Calculated properties

Task: estimate the RPBE result for orthorhombic sodium silver sulfide (Na3AgS2) in #72 (+0.5% biaxial strain in the (001) plane).
Answer: E_strain 0.183 meV per atom and average in-plane stress (σ_xx + σ_yy)/2 (tensile > 0) 0.231 GPa

Q: What does PET-OMat-S (machine-learned potential) give for HfAuGa in P-6m2 (+3% biaxial strain in the (0001) plane) (remark: doubtful)?
A: The E_strain is 12.42 meV per atom and the average in-plane stress (σ_xx + σ_yy)/2 (tensile > 0) is 4.157 GPa.

Task: estimate the PBEsol result for orthorhombic aluminum hydride (AlH3) in #58 (+2% uniaxial strain along [100]).
Answer: E_strain 0.761 meV per atom and axial stress under uniaxial loading (tensile positive) 1.440 GPa

Q: What does PBE give for Tl-2201 (Tl2Ba2CuO6) in #139 (+1.5% biaxial strain in the (100) plane)?
A: The E_strain is 2.623 meV per atom and the average in-plane stress (σ_xx + σ_yy)/2 (tensile > 0) is 1.867 GPa.

Task: estimate the PBEsol result for trigonal Zn3SSeTe in #156 (-0.5% biaxial strain in the (0001) plane).
Answer: E_strain 0.543 meV per atom and average in-plane stress (σ_xx + σ_yy)/2 (tensile > 0) -0.621 GPa

Task: estimate the PBEsol result for monoclinic ordered GeS0.5Se0.25Te0.25 in #8 (-1.5% uniaxial strain along [001]).
Answer: E_strain 1.011 meV per atom and axial stress under uniaxial loading (tensile positive) -0.973 GPa

Task: estimate the PBE result for beta-Si3N4 (+2% uniaxial strain along [11-20]).
Answer: E_strain 4.122 meV per atom and axial stress under uniaxial loading (tensile positive) 6.323 GPa

Q: What does CHGNet 0.3.0 (machine-learned potential) give for trigonal ordered Cd0.5Zn0.5Te in #156 (-0.75% biaxial strain in the (0001) plane)?
A: The E_strain is 0.346 meV per atom and the average in-plane stress (σ_xx + σ_yy)/2 (tensile > 0) is -0.226 GPa.

Q: What does PBEsol give for CsPbCl3 in R3m (-0.5% biaxial strain in the (0001) plane)?
A: The E_strain is 0.098 meV per atom and the average in-plane stress (σ_xx + σ_yy)/2 (tensile > 0) is -0.093 GPa.

Q: What does PET-OMAD-S (machine-learned potential) give for a 2D sheet of ordered W0.5Mo0.5O3 (+1% biaxial strain in its plane)?
A: The E_strain is 2.345 meV per atom and the mean normal membrane stress (tension positive) is 2.036 N/m.

Task: estimate the MACE-MPA-0 (machine-learned potential) result for orthorhombic strontium hafnium oxide (SrHfO3) in #63 (+0.5% uniaxial strain along [100]).
Answer: E_strain 0.274 meV per atom and axial stress under uniaxial loading (tensile positive) 1.256 GPa

Q: What does PET-OMat-S (machine-learned potential) give for monoclinic indium gallium aluminum nitride (InGaAlN3) in #8 (-1.5% biaxial strain in the (001) plane)?
A: The E_strain is 5.322 meV per atom and the average in-plane stress (σ_xx + σ_yy)/2 (tensile > 0) is -4.573 GPa.

Task: estimate the EAM (force field) result for CoNiCu in C2 (-3% biaxial strain in the (010) plane).
Answer: E_strain 20.83 meV per atom and average in-plane stress (σ_xx + σ_yy)/2 (tensile > 0) -10.09 GPa

Task: estimate the PET-OMat-S+D3(BJ) (machine-learned potential) result for rhombohedral sodium tantalum nitride (NaTaN2) in #166 (+1.5% biaxial strain in the (0001) plane).
Answer: E_strain 7.925 meV per atom and average in-plane stress (σ_xx + σ_yy)/2 (tensile > 0) 7.038 GPa

Task: estimate the Tersoff (force field) result for monoclinic GeSi2 in #12 (+3% uniaxial strain along [100]).
Answer: E_strain 8.187 meV per atom and axial stress under uniaxial loading (tensile positive) 4.224 GPa

Task: estimate the LDA result for trigonal ordered Ge0.25Si0.75C in #156 (-0.5% biaxial strain in the (0001) plane).
Answer: E_strain 1.021 meV per atom and average in-plane stress (σ_xx + σ_yy)/2 (tensile > 0) -3.019 GPa

Task: estimate the LDA result for hexagonal ordered W0.5Mo0.5SSe in #187 (+3% biaxial strain in the (0001) plane).
Answer: E_strain 25.47 meV per atom and average in-plane stress (σ_xx + σ_yy)/2 (tensile > 0) 7.364 GPa

Task: estimate the PET-OMAD-S (machine-learned potential) result for tetragonal BaTiO3 (-0.75% biaxial strain in the (001) plane).
Answer: E_strain 1.250 meV per atom and average in-plane stress (σ_xx + σ_yy)/2 (tensile > 0) -2.100 GPa

Task: estimate the GFN1-xTB (tight binding) result for hexagonal GaN (+2% uniaxial strain along [1-100], other dimensions held).
Answer: E_strain 2.782 meV per atom and axial stress under uniaxial loading (tensile positive) 3.367 GPa

Q: What does PET-MAD-S 1.6 (machine-learned potential) give for rhombohedral ordered KCl0.75Br0.25 in #166 (+1% biaxial strain in the (0001) plane)?
A: The E_strain is 0.554 meV per atom and the average in-plane stress (σ_xx + σ_yy)/2 (tensile > 0) is 0.273 GPa.

Q: What does SevenNet-l3i5 (machine-learned potential) give for GeSi3 in Fmm2 (-1.5% uniaxial strain along [001])?
A: The E_strain is 1.179 meV per atom and the axial stress under uniaxial loading (tensile positive) is -1.116 GPa.

Task: estimate the MACE-MPA-0 (machine-learned potential) result for orthorhombic Te6O11Br2 in #63 (+1.5% shear strain between [001] and [010]).
Answer: E_strain 0.104 meV per atom and τ_shear 0.121 GPa

Q: What does PET-OMat-S (machine-learned potential) give for tetragonal intermetallic NbCo2Pt in #123 (-1% uniaxial strain along [110])?
A: The E_strain is 1.467 meV per atom and the axial stress under uniaxial loading (tensile positive) is -3.502 GPa.

Task: estimate the PBE result for monoclinic ordered Sn0.5Ge0.5Te in #12 (-1.5% biaxial strain in the (100) plane).
Answer: E_strain 2.740 meV per atom and average in-plane stress (σ_xx + σ_yy)/2 (tensile > 0) -0.996 GPa

Q: What does PBE give for In2Ga3P3As2 in Cm (-2.25% biaxial strain in the (100) plane)?
A: The E_strain is 10.55 meV per atom and the average in-plane stress (σ_xx + σ_yy)/2 (tensile > 0) is -3.118 GPa.

Q: What does PET-OMAD-S (machine-learned potential) give for tetragonal intermetallic Y5Ni2Bi in #140 (-1.2% biaxial strain in the (001) plane)?
A: The E_strain is 0.723 meV per atom and the average in-plane stress (σ_xx + σ_yy)/2 (tensile > 0) is -0.414 GPa.

Q: What does PET-MAD-S 1.6 (machine-learned potential) give for InAl7N8 in P4/mmm (+2% biaxial strain in the (001) plane)?
A: The E_strain is 8.844 meV per atom and the average in-plane stress (σ_xx + σ_yy)/2 (tensile > 0) is 7.689 GPa.

Q: What does PBE give for monoclinic ordered Al0.25In0.25Ga0.5Sb in #6 (-0.8% biaxial strain in the (001) plane)?
A: The E_strain is 1.233 meV per atom.

Q: What does rigid-ion Morse (force field) give for Ba2ZrTiO6 in P4/mmm (+0.8% uniaxial strain along [001])?
A: The E_strain is 0.671 meV per atom and the axial stress under uniaxial loading (tensile positive) is 1.917 GPa.

Q: What does PET-OMat-S+D3(BJ) (machine-learned potential) give for ZrTiO4 in I-4m2 (+2% biaxial strain in the (001) plane)?
A: The E_strain is 8.659 meV per atom and the average in-plane stress (σ_xx + σ_yy)/2 (tensile > 0) is 5.372 GPa.

Task: estimate the r²SCAN result for RuAl2 in Fddd (+2% uniaxial strain along [100]).
Answer: E_strain 5.376 meV per atom and axial stress under uniaxial loading (tensile positive) 6.303 GPa

Q: What does MACE-MPA-0 (machine-learned potential) give for CdHgSSe in R3m (-0.5% uniaxial strain along [0001])?
A: The E_strain is 0.136 meV per atom and the axial stress under uniaxial loading (tensile positive) is -0.303 GPa.